First-principles data

r2SCAN+rVV10 run on silicon-rich hydrogenated amorphous silicon nitride (SiN:H) with 13% H (modelled as Si52N56H16), reaction Si-N + NH3 → Si-NH2 + H-N of one molecule with one Si-N bond, at one 1.78 Å bond picked as typical, with the attacked Si bonded to 3 N and 1 Si, and the leaving N to 3 Si at angles of 116° and 122° to the bond (remark: not checked against measurements; the glass is a bond-switching model) finished: energy of the pre-reaction complex relative to the gas-phase molecule and the bare glass = -0.62 eV
rev-vdW-DF2 on r2SCAN+rVV10 geometries run on porous methylated silica glass (SiCOH) containing two CH3 groups per three Si (modeled by Si27C18O45H54), reaction Si-CH3 + H2 → Si-H + CH4 of one molecule with one Si-CH3 bond, for one representative 1.83 Å Si–C bond, attacked Si coordinated by 3 O and 1 C, leaving C by 3 H and 1 Si, at 110°, 110° and 112° to the breaking bond (remark: not checked against measurements; the glass is a bond-switching model) finished: energy of the pre-reaction complex relative to the gas-phase molecule and the bare glass = -0.10 eV
PBE0-D3(BJ) on r2SCAN+rVV10 geometries run on borophosphosilicate glass with three B and two P to 14 Si (modelled as Si28B6P4O75), reaction P-O + H2O → P-OH + H-O of one molecule with one P-O bond, at one 1.56 Å bond picked as typical, with the attacked P bonded to 4 O, and the leaving O to 1 P and 1 Si at an angle of 151° to the bond (remark: not checked against measurements; the glass is a bond-switching model; other bonds change too) finished: energy of the pre-reaction complex relative to the gas-phase molecule and the bare glass = -0.92 eV
rev-vdW-DF2 on r2SCAN+rVV10 geometries run on amorphous SiC:H dielectric whose H atomic fraction is 42% (represented by Si40C44H60), reaction Si-Si + H2 → Si-H + H-Si of one molecule with one Si-Si bond, scission of a representative 2.28 Å Si–Si bond, attacked end attached to 2 C and 2 Si, leaving end to 3 C and 1 Si at 103°, 112° and 117° relative to the scissile bond (remark: not checked against measurements; the glass is a bond-switching model) finished: energy of the pre-reaction complex relative to the gas-phase molecule and the bare glass = 0.16 eV
PBE0-D3(BJ) on r2SCAN+rVV10 geometries run on hydrogenated amorphous silicon carbonitride (SiCN:H) with 39% H (modelled as Si36N22C28H54), reaction Si-C + H2O → Si-OH + H-C of one molecule with one Si-C bond, at one 1.92 Å bond picked for a low transition state, with the attacked Si bonded to 2 N and 2 C, and the leaving C to 1 H and 3 Si at angles of 93°, 102° and 146° to the bond (remark: not checked against measurements; the glass is a bond-switching model) finished: energy of the pre-reaction complex relative to the gas-phase molecule and the bare glass = -0.38 eV
PBE0-D3(BJ) on r2SCAN+rVV10 geometries run on Ta3N5 in non-crystalline form, reaction Ta-N + H2O → Ta-OH + H-N of one molecule with one Ta-N bond, for cleavage of one 1.93 Å bond chosen for its low transition- and final-state energies, with attack on Ta bound to 6 N and the leaving N bridging 2 Ta at 145° (remark: not checked against measurements; a learned potential made the glass; other bonds change too; the search is unsure in glasses with a metal) finished: energy of the pre-reaction complex relative to the gas-phase molecule and the bare glass = -0.50 eV
r2SCAN+rVV10 run on hydrogenated amorphous silicon carbonitride (SiCN:H) with 21% H (modelled as Si46N32C26H28), reaction Si-N + H2O → Si-OH + H-N of one molecule with one Si-N bond, at one 1.84 Å bond picked for a low transition state, with the attacked Si bonded to 1 N and 3 C, and the leaving N to 3 Si at angles of 84° and 132° to the bond (remark: not checked against measurements; the glass is a bond-switching model; this glass's gap and easiest reactions may be those of defects) finished: energy of the pre-reaction complex relative to the gas-phase molecule and the bare glass = -0.47 eV
PBE0-D3(BJ) on r2SCAN+rVV10 geometries run on amorphous phosphosilicate with a 1:8 phosphorus-to-silicon atom ratio (represented by Si32P4O74), reaction Si-O + H2O → Si-OH + H-O of one molecule with one Si-O bond, attack at the Si of one SiO4 unit, 1.62 Å bond taken as typical, leaving O shared by 2 Si with a bridging angle of 137° (remark: not checked against measurements; the glass is a bond-switching model; includes a lasting rearrangement of the glass) finished: energy of the pre-reaction complex relative to the gas-phase molecule and the bare glass = -0.38 eV
PBE0-D3(BJ) on r2SCAN+rVV10 geometries run on HfO2 in non-crystalline form, reaction Hf-O + H2O → Hf-OH + H-O of one molecule with one Hf-O bond, for one 2.2 Å Hf–O linkage taken as typical, its attacked Hf having 6 bonds to O and its outgoing O bridging 4 Hf at 99°, 102° and 105° to the linkage (remark: not checked against measurements; a learned potential made the glass; other bonds change too; the search is unsure in glasses with a metal) finished: energy of the pre-reaction complex relative to the gas-phase molecule and the bare glass = -1.20 eV
r2SCAN on r2SCAN+rVV10 geometries run on Si30C10O55H30 model of organosilicate glass (SiCOH) with a methyl-to-silicon ratio of 1:3, reaction Si-CH3 + HCl → Si-Cl + CH4 of one molecule with one Si-CH3 bond, one site picked for a low-lying TS, d(Si–C) = 1.84 Å, attacked Si bound to 3 O + 1 C, leaving C to 3 H + 1 Si, ∠Si–C–X = 111°, 111°, 111° (remark: not checked against measurements; the glass is a bond-switching model) finished: energy of the pre-reaction complex relative to the gas-phase molecule and the bare glass = -0.24 eV
r2SCAN on r2SCAN+rVV10 geometries run on organosilicate glass (SiCOH) with 25% of its bridges as Si-CH2-Si (Si32C16O48H32 model), reaction Si-O + HF → Si-F + H-O of one molecule with one Si-O bond, for one 1.63 Å Si–O bond selected for low transition-state energy, attacked Si coordinated by 3 O and 1 C, leaving O by 2 Si, Si–O–Si angle 138° (remark: not checked against measurements; the glass is a bond-switching model) finished: energy of the pre-reaction complex relative to the gas-phase molecule and the bare glass = -0.37 eV
rev-vdW-DF2 on r2SCAN+rVV10 geometries run on a-BN with sp² hybridization, reaction B-N + HF → B-F + H-N of one molecule with one B-N bond, local geometry of one bond selected for a low transition state: length 1.48 Å, B–N–B angles involving it 102° and 143°, 3 N nearest neighbours at the attacked B, 3 B at the leaving N (remark: not checked against measurements; the glass is a bond-switching model) finished: energy of the pre-reaction complex relative to the gas-phase molecule and the bare glass = -0.51 eV
r2SCAN+rVV10 run on amorphous SiO2 containing one OH for every six silicon atoms (simulated as Si36O75H6), reaction Si-OH + HF → Si-F + H2O of one molecule with one Si-OH bond, scission of one typical 1.61 Å bond, first shell of attacked Si: 4 O, of departing O: 1 H + 1 Si, O-centered angle involving this bond 124° (remark: not checked against measurements; the glass is a bond-switching model) finished: energy of the pre-reaction complex relative to the gas-phase molecule and the bare glass = -0.68 eV
rev-vdW-DF2 on r2SCAN+rVV10 geometries run on amorphous SiO2 of ordinary density, built by bond switching, reaction Si-O + NH3 → Si-NH2 + H-O of one molecule with one Si-O bond, at one 1.63 Å bond picked for a low transition state, with the attacked Si bonded to 4 O, and the leaving O to 2 Si at an angle of 131° to the bond (remark: not checked against measurements; the glass is a bond-switching model) finished: energy of the pre-reaction complex relative to the gas-phase molecule and the bare glass = -0.53 eV
r2SCAN on r2SCAN+rVV10 geometries run on amorphous SiO_x network with stoichiometry x = 1.5 (represented by Si44O66), reaction Si-O + HF → Si-F + H-O of one molecule with one Si-O bond, single representative bond, d(Si–O) = 1.63 Å, ∠Si–O–Si = 137°, attacked Si bonded to 3 O + 1 Si, leaving O to 2 Si (remark: not checked against measurements; the glass is a bond-switching model) finished: energy of the pre-reaction complex relative to the gas-phase molecule and the bare glass = -0.43 eV
rev-vdW-DF2 on r2SCAN+rVV10 geometries run on H-containing amorphous SiOCN (11 at.% H, simulated as Si40O40N18C10H14), reaction Si-C + HF → Si-F + H-C of one molecule with one Si-C bond, for one representative 1.84 Å Si–C bond, attacked Si coordinated by 1 O and 3 C, leaving C by 2 H and 2 Si, at 105°, 109° and 114° to the breaking bond (remark: not checked against measurements; the glass is a bond-switching model) finished: energy of the pre-reaction complex relative to the gas-phase molecule and the bare glass = 0.62 eV
PBE0-D3(BJ) on r2SCAN+rVV10 geometries run on hydrogenated amorphous silicon nitride (SiN:H) with 20% H (modelled as Si44N62H26), reaction Si-N + H2O → Si-OH + H-N of one molecule with one Si-N bond, at one 1.79 Å bond picked for a low transition state and for a low product, with the attacked Si bonded to 1 H and 3 N, and the leaving N to 1 H and 2 Si at angles of 109° and 136° to the bond (remark: not checked against measurements; the glass is a bond-switching model; includes a lasting rearrangement of the glass) finished: energy of the pre-reaction complex relative to the gas-phase molecule and the bare glass = -0.69 eV
rev-vdW-DF2 on r2SCAN+rVV10 geometries run on borosilicate glass (BSG) with 4 B atoms per 15 Si atoms (Si30B8O72 cell), reaction B-O + NH3 → B-NH2 + H-O of one molecule with one B-O bond, at a representative 1.36 Å B–O bond, attacked B coordinated by 3 O, leaving O by 1 B and 1 Si, B–O–Si angle 145° (remark: not checked against measurements; the glass is a bond-switching model; other bonds change too) finished: energy of the pre-reaction complex relative to the gas-phase molecule and the bare glass = -1.00 eV
rev-vdW-DF2 on r2SCAN+rVV10 geometries run on H-containing amorphous SiBCN (8 at.% H, simulated as Si28B24N54C8H10), reaction Si-C + H2 → Si-H + H-C of one molecule with one Si-C bond, for one representative 1.9 Å Si–C bond, attacked Si coordinated by 2 N and 2 C, leaving C by 2 B and 2 Si, at 95°, 115° and 130° to the breaking bond (remark: not checked against measurements; the glass is a bond-switching model; this glass's gap and easiest reactions may be those of defects) finished: energy of the pre-reaction complex relative to the gas-phase molecule and the bare glass = 2.06 eV